{"compound": "tetragonal Ag4SnSb (silver tin antimonide)", "space_group": "P4mm, No. 99", "method": "r2SCAN", "resistivity times mean free path along worst axis [×10⁻¹⁶ Ω m²]": 19.6}
{"compound": "monoclinic LiSbPo2", "space_group": "C2/c, No. 15", "method": "r2SCAN+rVV10", "resistivity times mean free path along worst axis [×10⁻¹⁶ Ω m²]": 199}